Relaxed structures from a DFT study of N on Si's site at the C core of the basal 90° Shockley partial in SiC (P63mc)

They can include metastable forms and reference structures, such as a clean host or a free molecule. Learned potentials proposed many of the starting structures, and made any amorphous part.

The defect in the dipole's cell (C448NSi447, net moment 1 μB), relaxed in r2SCAN:
896
Lattice="19.5527 -20.1928 -1.5565 17.7566 20.1928 1.5522 0 0 12.3107" pbc="T T T"
C 17.583 -17.965 -0.014
Si 19.374 -17.342 -0.011
C 19.457 -15.449 -0.012
Si 15.94 -14.795 -0.011
Si 21.245 -14.823 -0.014
C 15.97 -12.904 -0.011
C 21.283 -12.92 -0.015
Si 14.205 -12.275 -0.011
Si 19.511 -12.287 -0.013
Si 24.852 -12.307 -0.023
C 14.201 -10.401 -0.011
C 19.518 -10.394 -0.012
C 24.864 -10.395 -0.016
Si 12.425 -9.792 -0.011
Si 17.739 -9.764 -0.01
Si 23.082 -9.754 -0.013
Si 28.433 -9.757 -0.018
C 12.404 -7.916 -0.015
C 17.715 -7.871 -0.009
C 23.073 -7.843 -0.01
C 28.442 -7.828 -0.01
Si 8.879 -7.389 -0.026
Si 14.163 -7.281 -0.01
Si 19.484 -7.24 -0.009
Si 24.856 -7.196 -0.009
Si 30.236 -7.203 -0.018
C 8.88 -5.558 -0.045
C 14.115 -5.404 -0.008
C 19.428 -5.35 -0.008
C 24.826 -5.284 -0.004
C 30.263 -5.286 -0.021
Si 10.594 -4.882 -0.014
Si 5.409 -4.822 -0.013
Si 15.86 -4.747 -0.006
Si 21.195 -4.706 -0.009
Si 32.085 -4.688 -0.011
Si 26.617 -4.617 0.031
C 10.351 -3.008 -0.007
C 5.486 -2.934 -0.01
C 15.749 -2.856 -0.001
C 21.078 -2.811 -0.011
C 32.169 -2.782 -0.016
N 8.873 -2.644 -0.04
Si 3.796 -2.236 0.016
Si 13.96 -2.249 0.002
Si 19.256 -2.198 -0.006
Si 24.638 -2.116 0.012
Si 30.379 -2.107 -0.029
C 13.801 -0.362 0.028
C 19.054 -0.312 -0.003
C 36.019 -0.303 -0.006
C 26.563 -2.683 0.092
C 4.068 -0.344 0.067
Si 5.95 0.249 0.118
Si 12.024 0.248 0.067
Si 27.17 0.535 0.371
Si 9.422 0.184 1.116
C 8.132 -3.104 1.245
Si 25.078 0.532 1.404
C 8.965 2.092 1.392
C 20.236 -17.98 1.531
C 22.121 -15.466 1.526
C 16.808 -15.432 1.527
Si 18.586 -14.808 1.526
Si 23.921 -14.85 1.517
C 13.326 -12.884 1.529
C 18.622 -12.911 1.526
C 23.953 -12.937 1.518
Si 16.856 -12.28 1.527
Si 22.178 -12.294 1.523
C 11.548 -10.416 1.529
C 16.857 -10.397 1.527
C 22.189 -10.393 1.526
C 27.539 -10.405 1.52
Si 9.772 -9.82 1.53
Si 15.08 -9.775 1.528
Si 20.406 -9.76 1.528
Si 25.759 -9.752 1.523
C 9.762 -7.96 1.522
C 15.056 -7.891 1.527
C 20.387 -7.86 1.53
C 25.761 -7.829 1.529
Si 11.518 -7.324 1.527
Si 16.817 -7.255 1.529
Si 22.163 -7.224 1.529
Si 27.549 -7.185 1.534
C 6.247 -5.482 1.523
C 11.489 -5.457 1.524
C 16.761 -5.369 1.531
C 22.113 -5.33 1.531
C 27.557 -5.266 1.546
Si 8.024 -4.938 1.467
Si 13.219 -4.786 1.524
Si 18.517 -4.725 1.531
Si 23.888 -4.675 1.533
Si 29.386 -4.654 1.533
C 2.897 -2.873 1.544
C 13.099 -2.897 1.512
C 18.399 -2.832 1.533
C 23.771 -2.781 1.536
C 29.457 -2.758 1.533
Si 6.413 -2.373 1.49
Si 11.311 -2.297 1.501
Si 16.594 -2.215 1.538
Si 21.932 -2.175 1.533
Si 33.124 -2.173 1.527
C 1.354 -0.317 1.549
C 21.69 -0.294 1.53
C 33.367 -0.28 1.501
Si 19.891 0.327 1.54
Si 35.168 0.336 1.524
Si 29.929 0.394 1.524
C 3.357 2.194 1.547
C 14.384 2.181 1.547
C 19.724 2.219 1.541
Si 5.185 2.798 1.538
Si 10.747 2.757 1.504
Si 16.154 2.824 1.544
Si 21.468 2.863 1.54
Si 31.86 2.893 1.544
C 5.25 4.7 1.531
C 10.687 4.663 1.525
C 16.068 4.714 1.541
C 21.395 4.747 1.546
C 31.922 4.779 1.543
Si 7.057 5.314 1.503
Si 12.469 5.319 1.536
Si 17.838 5.355 1.542
Si 28.427 5.454 1.549
C 7.077 7.236 1.524
C 12.444 7.23 1.538
C 17.798 7.251 1.543
C 23.118 7.277 1.549
C 28.426 7.318 1.545
Si 10.655 7.858 1.535
Si 16.013 7.871 1.543
Si 21.341 7.883 1.546
C 10.658 9.777 1.54
C 16.008 9.766 1.544
C 21.327 9.76 1.544
C 26.642 9.768 1.543
Si 14.23 10.404 1.543
Si 19.558 10.394 1.545
Si 24.863 10.368 1.544
C 24.86 12.231 1.542
C 14.254 12.311 1.547
C 19.572 12.284 1.547
Si 16.043 12.931 1.547
Si 21.347 12.893 1.546
C 21.391 14.775 1.548
Si 27.662 -2.093 1.608
C 11.154 -0.415 1.568
C 16.393 -0.329 1.558
Si 3.163 0.302 1.563
Si 14.575 0.288 1.582
C 30.085 2.287 1.559
C 24.911 2.383 1.552
Si 26.663 2.988 1.603
C 26.665 4.843 1.575
Si 23.146 5.399 1.552
Si 26.65 7.908 1.551
C 16.101 14.825 1.55
Si 17.898 15.45 1.551
C 18.015 17.346 1.556
Si 16.265 17.995 1.552
C 6.76 -0.536 1.735
C 28.158 -0.24 1.738
C 8.293 -0.546 2.412
Si 8.814 -2.373 2.854
C 8.876 -5.502 3.036
Si 24.679 -2.12 3.044
C 24.408 -0.238 3.001
C 30.824 -0.249 3.015
Si 22.552 0.358 3.049
Si 7.948 2.716 2.953
C 7.955 4.643 3.018
C 17.579 -17.964 3.065
Si 19.37 -17.342 3.068
C 19.454 -15.448 3.065
Si 15.95 -14.782 3.067
Si 21.243 -14.823 3.063
C 15.976 -12.896 3.067
C 21.281 -12.92 3.062
Si 14.207 -12.277 3.069
Si 19.51 -12.287 3.065
Si 24.855 -12.31 3.054
C 14.203 -10.403 3.068
C 19.517 -10.394 3.066
C 24.866 -10.397 3.062
Si 12.428 -9.795 3.067
Si 17.738 -9.765 3.067
Si 23.083 -9.755 3.064
Si 28.433 -9.756 3.062
C 12.41 -7.924 3.062
C 17.713 -7.872 3.069
C 23.073 -7.843 3.067
C 28.442 -7.827 3.073
Si 8.88 -7.358 3.057
Si 14.164 -7.281 3.064
Si 19.483 -7.24 3.069
Si 24.856 -7.198 3.067
Si 30.236 -7.203 3.075
C 14.117 -5.402 3.061
C 19.426 -5.351 3.07
C 24.829 -5.288 3.069
C 30.265 -5.287 3.084
Si 5.416 -4.831 3.068
Si 10.608 -4.834 3.053
Si 15.858 -4.744 3.067
Si 21.192 -4.708 3.07
Si 32.092 -4.695 3.075
Si 26.62 -4.62 3.075
C 5.535 -2.952 3.054
C 10.567 -2.939 3.058
C 15.74 -2.851 3.067
C 21.071 -2.816 3.07
C 32.189 -2.801 3.079
C 26.57 -2.688 3.079
Si 3.811 -2.253 3.071
Si 13.94 -2.248 3.068
Si 19.253 -2.199 3.073
Si 30.417 -2.111 3.07
C 3.986 -0.355 3.103
C 13.689 -0.365 3.131
C 19.044 -0.315 3.072
C 36.009 -0.302 3.075
Si 5.779 0.23 3.129
Si 0.513 0.321 3.092
Si 17.246 0.311 3.084
Si 32.569 0.361 3.052
C 6.074 2.125 3.055
C 11.66 2.121 3.075
C 17.07 2.204 3.08
C 22.353 2.244 3.081
C 32.713 2.255 3.077
C 27.528 2.375 3.149
Si 2.491 2.83 3.089
Si 13.451 2.784 3.084
Si 18.824 2.843 3.078
Si 24.07 2.926 3.102
Si 34.488 2.871 3.076
Si 29.278 2.997 3.094
C 13.377 4.683 3.077
C 18.74 4.729 3.08
C 24.03 4.797 3.102
C 29.301 4.849 3.084
Si 9.759 5.282 3.058
Si 15.156 5.336 3.08
Si 20.5 5.371 3.083
Si 25.782 5.44 3.109
Si 31.071 5.435 3.082
C 9.758 7.212 3.071
C 15.122 7.24 3.081
C 20.462 7.259 3.084
C 25.769 7.305 3.094
Si 7.978 7.867 3.066
Si 13.333 7.863 3.08
Si 18.683 7.877 3.083
Si 23.992 7.896 3.089
Si 29.311 7.914 3.084
C 13.333 9.77 3.082
C 18.672 9.764 3.083
C 23.98 9.76 3.085
Si 11.554 10.422 3.08
Si 16.899 10.4 3.083
Si 22.208 10.381 3.084
C 11.57 12.346 3.084
C 16.921 12.298 3.085
C 22.212 12.259 3.084
Si 23.984 12.848 3.079
Si 18.701 12.917 3.086
Si 13.369 12.953 3.084
C 18.758 14.807 3.089
C 13.416 14.853 3.086
Si 20.543 15.425 3.088
Si 15.227 15.468 3.088
C 15.336 17.367 3.09
Si 18.92 17.979 3.097
Si 11.81 0.221 3.17
Si 27.878 0.563 3.444
Si 8.355 0.204 4.262
C 8.066 -3.015 4.481
Si 29.973 0.539 4.473
C 8.801 2.078 4.486
C 20.236 -17.98 4.605
C 22.121 -15.465 4.6
C 16.806 -15.434 4.606
Si 18.585 -14.809 4.606
Si 23.921 -14.85 4.591
C 13.322 -12.89 4.608
C 18.622 -12.912 4.605
C 23.953 -12.937 4.593
Si 16.855 -12.28 4.607
Si 22.178 -12.294 4.6
C 11.548 -10.412 4.607
C 16.856 -10.395 4.607
C 22.189 -10.393 4.603
C 27.539 -10.405 4.597
Si 9.771 -9.814 4.606
Si 15.08 -9.772 4.606
Si 20.406 -9.759 4.605
Si 25.759 -9.751 4.601
C 9.762 -7.952 4.596
C 15.054 -7.887 4.606
C 20.388 -7.858 4.607
C 25.76 -7.827 4.607
Si 11.521 -7.323 4.595
Si 16.815 -7.253 4.607
Si 22.165 -7.221 4.607
Si 27.544 -7.176 4.612
C 6.258 -5.47 4.604
C 11.498 -5.458 4.587
C 16.759 -5.368 4.608
C 22.119 -5.324 4.608
C 27.534 -5.242 4.625
Si 8.02 -4.878 4.564
Si 13.237 -4.796 4.605
Si 18.514 -4.725 4.609
Si 23.899 -4.668 4.606
Si 29.34 -4.603 4.609
C 2.915 -2.868 4.619
C 13.168 -2.917 4.61
C 18.394 -2.833 4.609
C 23.804 -2.766 4.599
C 29.339 -2.629 4.605
Si 11.405 -2.362 4.626
Si 6.39 -2.304 4.603
Si 16.59 -2.217 4.611
Si 21.942 -2.174 4.603
Si 33.136 -2.174 4.61
C 1.372 -0.319 4.638
C 16.399 -0.331 4.62
C 21.691 -0.294 4.58
C 33.368 -0.282 4.607
Si 14.589 0.285 4.633
Si 19.89 0.326 4.601
Si 35.167 0.337 4.617
Si 25.118 0.385 4.6
C 3.374 2.186 4.629
C 14.395 2.18 4.617
C 19.719 2.219 4.616
C 24.958 2.283 4.633
C 30.143 2.389 4.622
Si 10.684 2.686 4.588
Si 5.208 2.779 4.618
Si 16.159 2.824 4.618
Si 21.461 2.862 4.617
Si 31.894 2.936 4.618
C 10.655 4.622 4.604
C 5.258 4.686 4.608
C 16.071 4.714 4.618
C 21.392 4.748 4.622
C 31.942 4.808 4.619
Si 7.065 5.295 4.58
Si 12.452 5.298 4.612
Si 17.84 5.356 4.62
Si 23.14 5.412 4.629
Si 28.426 5.444 4.633
C 7.08 7.224 4.599
C 12.436 7.218 4.616
C 17.799 7.251 4.621
C 23.113 7.285 4.628
C 28.426 7.312 4.626
Si 10.652 7.858 4.611
Si 16.014 7.871 4.62
Si 21.338 7.886 4.624
Si 26.65 7.907 4.63
C 10.658 9.776 4.617
C 16.008 9.766 4.621
C 21.326 9.762 4.624
C 26.642 9.766 4.623
Si 14.231 10.407 4.62
Si 19.557 10.394 4.623
Si 24.866 10.374 4.622
C 24.864 12.243 4.619
C 14.253 12.314 4.623
C 19.571 12.284 4.625
Si 16.043 12.931 4.624
Si 21.346 12.893 4.624
C 16.101 14.826 4.627
C 21.392 14.775 4.625
Si 17.898 15.451 4.629
C 18.014 17.349 4.635
Si 16.262 17.995 4.631
Si 27.379 -2.064 4.674
C 6.61 -0.409 4.669
Si 3.192 0.294 4.661
Si 26.669 2.97 4.677
C 26.663 4.83 4.651
C 11.023 -0.533 4.827
C 26.894 -0.233 4.799
C 9.483 -0.554 5.504
Si 8.976 -2.385 5.979
C 17.583 -17.965 6.141
Si 19.375 -17.342 6.144
C 19.457 -15.449 6.143
Si 15.94 -14.794 6.144
Si 21.245 -14.824 6.141
C 15.969 -12.904 6.144
C 21.283 -12.92 6.14
Si 14.205 -12.274 6.145
Si 19.511 -12.287 6.142
Si 24.852 -12.306 6.131
C 14.201 -10.399 6.145
C 19.517 -10.394 6.144
C 24.864 -10.395 6.139
Si 12.425 -9.789 6.146
Si 17.738 -9.763 6.145
Si 23.082 -9.753 6.142
Si 28.433 -9.757 6.137
C 12.404 -7.914 6.143
C 17.713 -7.87 6.146
C 23.073 -7.843 6.145
C 28.442 -7.828 6.145
Si 8.879 -7.354 6.13
Si 14.163 -7.279 6.147
Si 19.483 -7.239 6.146
Si 24.856 -7.196 6.146
Si 30.236 -7.203 6.138
C 8.884 -5.502 6.107
C 19.426 -5.349 6.148
C 30.263 -5.286 6.134
Si 10.638 -4.884 6.143
Si 5.416 -4.816 6.141
Si 21.193 -4.706 6.146
Si 32.085 -4.688 6.144
C 5.511 -2.929 6.142
C 21.074 -2.811 6.144
C 32.169 -2.782 6.139
Si 19.251 -2.198 6.149
Si 30.379 -2.107 6.127
C 24.232 -0.262 6.104
C 36.022 -0.304 6.149
C 30.647 -0.216 6.08
Si 22.488 0.349 6.129
Si 32.502 0.371 6.125
C 11.688 2.124 6.133
Si 7.957 2.722 6.076
Si 13.465 2.796 6.148
C 7.959 4.647 6.116
Si 9.76 5.287 6.138
C 9.759 7.215 6.148
Si 7.978 7.867 6.141
C 14.118 -5.402 6.15
C 24.826 -5.284 6.152
Si 15.863 -4.746 6.15
Si 26.617 -4.617 6.186
C 10.65 -3.054 6.151
C 15.759 -2.856 6.156
C 26.562 -2.683 6.247
Si 13.976 -2.252 6.159
Si 3.811 -2.24 6.168
Si 24.638 -2.116 6.167
C 13.782 -0.365 6.178
C 4.069 -0.348 6.221
C 19.052 -0.313 6.151
Si 11.99 0.232 6.216
Si 0.511 0.321 6.166
Si 17.238 0.309 6.162
C 6.105 2.138 6.174
C 17.066 2.202 6.16
C 22.345 2.244 6.152
C 32.702 2.256 6.155
C 27.516 2.351 6.228
Si 2.49 2.831 6.163
Si 18.823 2.839 6.158
Si 24.065 2.931 6.155
Si 29.27 2.945 6.176
Si 34.484 2.868 6.158
C 13.382 4.69 6.152
C 18.74 4.727 6.159
C 24.027 4.799 6.16
C 29.294 4.818 6.17
Si 15.16 5.34 6.155
Si 20.5 5.37 6.161
Si 25.782 5.438 6.183
Si 31.064 5.424 6.16
C 15.124 7.242 6.157
C 20.462 7.259 6.163
C 25.768 7.305 6.171
Si 13.335 7.862 6.154
Si 18.683 7.877 6.161
Si 23.993 7.897 6.166
Si 29.31 7.918 6.162
C 13.335 9.768 6.157
C 18.672 9.764 6.162
C 23.982 9.764 6.162
Si 11.556 10.418 6.157
Si 16.899 10.4 6.161
Si 22.21 10.385 6.162
C 11.576 12.335 6.162
C 16.921 12.299 6.163
C 22.216 12.265 6.162
Si 18.702 12.918 6.164
Si 23.99 12.858 6.158
Si 13.372 12.951 6.164
C 13.422 14.85 6.168
C 18.76 14.809 6.167
Si 20.548 15.427 6.167
Si 15.231 15.467 6.168
C 15.345 17.365 6.172
Si 18.932 17.979 6.174
Si 5.945 0.241 6.264
Si 27.17 0.535 6.527
Si 9.409 0.21 7.346
Si 8.03 -4.876 7.634
C 8.086 -3.026 7.574
Si 25.078 0.532 7.559
C 8.969 2.103 7.557
C 20.237 -17.98 7.686
C 22.122 -15.466 7.68
C 16.808 -15.432 7.682
Si 18.586 -14.808 7.681
Si 23.922 -14.849 7.671
C 13.325 -12.882 7.684
C 18.622 -12.911 7.681
C 23.954 -12.937 7.672
Si 16.855 -12.28 7.682
Si 22.178 -12.294 7.678
C 11.546 -10.41 7.686
C 16.856 -10.396 7.683
C 22.189 -10.392 7.681
C 27.539 -10.404 7.675
Si 9.769 -9.809 7.685
Si 15.08 -9.773 7.685
Si 20.405 -9.76 7.683
Si 25.759 -9.751 7.678
C 9.759 -7.942 7.676
C 15.054 -7.889 7.686
C 20.386 -7.86 7.685
C 25.761 -7.829 7.684
Si 11.522 -7.322 7.689
Si 16.816 -7.253 7.687
Si 22.163 -7.224 7.684
Si 27.548 -7.185 7.689
C 6.26 -5.459 7.68
C 11.497 -5.458 7.695
C 16.759 -5.368 7.691
C 22.112 -5.329 7.686
C 27.556 -5.266 7.701
Si 13.229 -4.782 7.69
Si 18.515 -4.725 7.689
Si 23.887 -4.675 7.688
Si 29.386 -4.654 7.688
C 2.923 -2.872 7.71
C 13.152 -2.892 7.702
C 18.396 -2.832 7.693
C 23.77 -2.781 7.691
C 29.457 -2.758 7.688
Si 6.391 -2.359 7.694
Si 11.383 -2.301 7.686
Si 16.59 -2.216 7.702
Si 21.931 -2.176 7.687
Si 33.125 -2.173 7.682
C 11.158 -0.412 7.742
C 1.36 -0.318 7.706
C 16.392 -0.331 7.71
C 21.69 -0.294 7.685
C 33.368 -0.28 7.656
Si 3.168 0.299 7.721
Si 14.576 0.285 7.731
Si 19.89 0.327 7.694
Si 35.17 0.336 7.679
Si 29.929 0.394 7.68
C 3.36 2.192 7.702
C 14.382 2.179 7.701
C 19.723 2.219 7.696
C 30.085 2.287 7.714
C 24.911 2.384 7.707
Si 5.187 2.796 7.691
Si 10.754 2.764 7.662
Si 16.153 2.822 7.698
Si 21.468 2.863 7.695
Si 31.86 2.894 7.699
C 5.251 4.698 7.684
C 10.688 4.666 7.68
C 16.068 4.714 7.696
C 21.395 4.747 7.701
C 26.665 4.843 7.731
C 31.922 4.78 7.699
Si 7.056 5.316 7.653
Si 12.47 5.32 7.69
Si 17.838 5.355 7.697
Si 23.146 5.4 7.708
Si 28.426 5.456 7.705
C 7.077 7.236 7.675
C 12.444 7.231 7.694
C 17.798 7.251 7.699
C 23.117 7.278 7.705
C 28.425 7.321 7.7
Si 10.655 7.859 7.689
Si 16.013 7.872 7.698
Si 21.341 7.884 7.702
Si 26.65 7.911 7.707
C 10.658 9.777 7.695
C 16.008 9.766 7.699
C 21.328 9.762 7.701
C 26.642 9.772 7.7
Si 14.231 10.405 7.698
Si 19.558 10.395 7.7
Si 24.866 10.378 7.7
C 24.864 12.246 7.697
C 14.254 12.311 7.702
C 19.574 12.286 7.702
Si 16.044 12.931 7.703
Si 21.349 12.896 7.701
C 16.103 14.826 7.706
C 21.396 14.778 7.703
Si 17.902 15.45 7.708
C 18.026 17.346 7.714
Si 16.271 17.994 7.709
Si 27.662 -2.093 7.763
Si 26.663 2.988 7.758
C 6.749 -0.52 7.903
C 28.158 -0.24 7.893
C 8.267 -0.512 8.61
Si 7.937 2.741 9.111
C 17.579 -17.964 9.22
Si 19.37 -17.341 9.223
C 19.454 -15.448 9.22
Si 15.95 -14.781 9.222
Si 21.243 -14.822 9.218
C 15.976 -12.896 9.222
C 21.282 -12.919 9.217
Si 14.207 -12.276 9.224
Si 19.51 -12.287 9.22
Si 24.854 -12.308 9.21
C 14.203 -10.403 9.224
C 19.517 -10.394 9.222
C 24.865 -10.396 9.217
Si 12.428 -9.793 9.224
Si 17.738 -9.765 9.223
Si 23.082 -9.754 9.22
Si 28.433 -9.756 9.218
C 12.41 -7.922 9.223
C 17.714 -7.872 9.224
C 23.073 -7.843 9.222
C 28.442 -7.827 9.228
Si 8.877 -7.34 9.213
Si 14.163 -7.278 9.225
Si 19.483 -7.24 9.224
Si 24.856 -7.198 9.223
Si 30.236 -7.203 9.23
C 8.87 -5.475 9.198
C 14.115 -5.398 9.229
C 19.426 -5.351 9.227
C 24.829 -5.288 9.224
C 30.265 -5.286 9.239
Si 5.428 -4.822 9.236
Si 10.606 -4.822 9.216
Si 15.858 -4.744 9.232
Si 21.192 -4.708 9.225
Si 32.092 -4.695 9.23
Si 26.62 -4.62 9.23
C 10.563 -2.923 9.219
C 15.738 -2.851 9.245
C 21.071 -2.816 9.226
C 32.188 -2.801 9.234
C 26.57 -2.688 9.234
Si 8.814 -2.335 9.156
Si 19.253 -2.199 9.23
Si 24.679 -2.12 9.199
Si 30.417 -2.111 9.225
C 19.044 -0.315 9.227
C 36.01 -0.302 9.23
C 24.408 -0.238 9.156
C 30.824 -0.249 9.17
Si 0.514 0.321 9.247
Si 17.246 0.312 9.239
Si 22.552 0.358 9.204
Si 32.569 0.361 9.207
C 6.072 2.133 9.216
C 11.665 2.132 9.232
C 17.07 2.205 9.235
C 22.353 2.244 9.236
C 32.714 2.255 9.232
Si 2.492 2.83 9.244
Si 13.455 2.791 9.24
Si 18.824 2.843 9.233
Si 34.488 2.871 9.231
Si 29.278 2.997 9.249
C 7.953 4.659 9.169
C 13.379 4.688 9.232
C 18.74 4.73 9.235
C 29.301 4.85 9.239
Si 9.76 5.288 9.214
Si 15.158 5.339 9.236
Si 20.5 5.372 9.238
Si 31.071 5.436 9.238
C 9.758 7.215 9.226
C 15.123 7.242 9.236
C 20.462 7.26 9.239
C 25.768 7.306 9.249
Si 7.978 7.868 9.22
Si 13.334 7.865 9.235
Si 18.683 7.878 9.238
Si 23.993 7.899 9.244
Si 29.309 7.918 9.24
C 13.333 9.771 9.237
C 18.673 9.765 9.239
C 23.982 9.766 9.239
Si 11.554 10.423 9.235
Si 16.9 10.401 9.238
Si 22.211 10.387 9.239
C 11.57 12.347 9.239
C 16.922 12.299 9.241
C 22.217 12.268 9.24
Si 18.704 12.919 9.242
Si 23.99 12.865 9.235
Si 13.369 12.953 9.239
C 18.764 14.809 9.246
C 13.416 14.854 9.241
Si 20.552 15.426 9.247
Si 15.228 15.468 9.244
C 15.338 17.367 9.244
C 5.566 -2.942 9.271
Si 3.828 -2.251 9.257
Si 13.938 -2.246 9.259
C 3.99 -0.353 9.268
C 13.712 -0.361 9.287
Si 5.779 0.239 9.3
Si 11.863 0.237 9.32
C 27.528 2.375 9.305
Si 24.07 2.926 9.257
C 24.03 4.797 9.257
Si 25.782 5.441 9.264
Si 18.935 17.978 9.257
Si 27.878 0.563 9.599
Si 8.341 0.249 10.392
Si 29.973 0.539 10.628
C 8.781 2.131 10.643
Si 23.921 -14.847 10.747
C 23.953 -12.936 10.749
C 9.762 -7.958 10.744
C 21.691 -0.294 10.735
Si 10.683 2.698 10.748
Si 7.064 5.303 10.736
C 20.235 -17.978 10.76
C 22.121 -15.463 10.755
C 16.806 -15.434 10.761
Si 18.585 -14.809 10.761
C 13.323 -12.891 10.763
C 18.622 -12.912 10.76
Si 16.856 -12.28 10.762
Si 22.178 -12.294 10.755
C 11.548 -10.414 10.762
C 16.856 -10.396 10.763
C 22.189 -10.392 10.758
C 27.538 -10.405 10.753
Si 9.772 -9.818 10.756
Si 15.08 -9.773 10.762
Si 20.406 -9.759 10.76
Si 25.759 -9.751 10.756
C 15.055 -7.889 10.762
C 20.388 -7.858 10.762
C 25.759 -7.827 10.762
Si 11.517 -7.32 10.754
Si 16.817 -7.254 10.764
Si 22.166 -7.221 10.762
Si 27.544 -7.176 10.767
C 6.263 -5.47 10.767
C 11.485 -5.449 10.752
C 16.761 -5.369 10.766
C 22.12 -5.324 10.763
C 27.534 -5.242 10.78
Si 8.03 -4.88 10.759
Si 13.22 -4.79 10.77
Si 18.516 -4.725 10.766
Si 23.899 -4.668 10.762
Si 29.34 -4.603 10.764
C 2.905 -2.866 10.781
C 13.096 -2.908 10.8
C 18.398 -2.833 10.769
C 23.805 -2.766 10.754
C 29.339 -2.629 10.761
Si 6.44 -2.29 10.835
Si 11.303 -2.332 10.814
Si 16.596 -2.215 10.775
Si 21.944 -2.173 10.758
Si 33.134 -2.174 10.764
Si 27.379 -2.064 10.829
C 6.626 -0.395 10.847
C 1.37 -0.317 10.795
C 16.407 -0.329 10.777
C 33.367 -0.282 10.762
Si 3.19 0.298 10.821
Si 14.601 0.292 10.792
Si 19.89 0.327 10.756
Si 35.166 0.337 10.772
Si 25.118 0.385 10.755
C 3.372 2.189 10.786
C 14.399 2.185 10.774
C 19.719 2.219 10.771
C 24.958 2.282 10.788
C 30.143 2.389 10.777
Si 5.205 2.785 10.777
Si 16.162 2.827 10.774
Si 21.461 2.863 10.772
Si 31.894 2.936 10.773
Si 26.669 2.97 10.832
C 10.657 4.631 10.76
C 5.258 4.691 10.765
C 16.073 4.717 10.773
C 21.392 4.748 10.777
C 26.663 4.83 10.806
C 31.942 4.808 10.774
Si 12.454 5.303 10.768
Si 17.841 5.357 10.775
Si 23.14 5.412 10.783
Si 28.426 5.445 10.788
C 7.08 7.229 10.755
C 12.437 7.222 10.771
C 17.8 7.252 10.776
C 23.113 7.286 10.781
C 28.425 7.313 10.78
Si 10.653 7.86 10.767
Si 16.015 7.873 10.775
Si 21.339 7.887 10.779
Si 26.65 7.909 10.784
C 10.658 9.778 10.772
C 16.008 9.768 10.776
C 21.327 9.764 10.778
C 26.641 9.768 10.775
Si 14.231 10.407 10.775
Si 19.558 10.396 10.778
Si 24.867 10.379 10.777
C 14.254 12.314 10.778
C 19.575 12.287 10.78
C 24.865 12.25 10.774
Si 16.044 12.932 10.779
Si 21.351 12.897 10.78
C 16.102 14.826 10.782
C 21.401 14.781 10.785
Si 17.899 15.451 10.784
C 18.016 17.35 10.789
Si 16.264 17.995 10.785
C 8.155 -3.001 10.924
C 11.077 -0.465 10.955
C 26.894 -0.233 10.954
C 9.668 -0.251 11.511
C 30.647 -0.216 12.235
Si 7.951 2.738 12.238
C 24.232 -0.262 12.259
Si 0.507 0.322 12.321
Si 17.241 0.312 12.32
Si 22.488 0.349 12.284
Si 32.502 0.371 12.28
C 6.1 2.147 12.332
C 11.698 2.134 12.291
C 17.067 2.205 12.316
C 22.345 2.244 12.307
C 32.702 2.256 12.31
Si 2.488 2.834 12.319
Si 13.468 2.804 12.305
Si 18.824 2.84 12.313
Si 24.065 2.93 12.31
Si 29.27 2.945 12.331
Si 34.484 2.868 12.313
C 7.957 4.658 12.275
C 13.385 4.696 12.308
C 18.74 4.728 12.314
C 24.027 4.799 12.315
C 29.294 4.818 12.325
Si 9.76 5.29 12.295
Si 15.162 5.343 12.31
Si 20.5 5.37 12.316
Si 25.782 5.438 12.338
Si 31.064 5.424 12.316
C 9.759 7.217 12.304
C 15.125 7.244 12.313
C 20.463 7.259 12.317
C 25.768 7.304 12.325
Si 7.978 7.868 12.298
Si 13.335 7.863 12.31
Si 18.683 7.877 12.316
Si 23.992 7.896 12.32
Si 29.31 7.916 12.317
C 13.335 9.769 12.313
C 18.672 9.765 12.316
C 23.981 9.762 12.315
Si 11.556 10.418 12.312
Si 16.899 10.4 12.316
Si 22.21 10.385 12.317
C 11.576 12.335 12.317
C 16.921 12.299 12.318
C 22.217 12.265 12.318
Si 18.702 12.918 12.319
Si 23.992 12.857 12.317
Si 13.371 12.951 12.319
C 13.422 14.85 12.323
C 18.76 14.809 12.322
Si 20.546 15.429 12.324
Si 15.23 15.467 12.322
C 15.343 17.365 12.325
Si 18.926 17.98 12.33
C 27.516 2.351 12.383
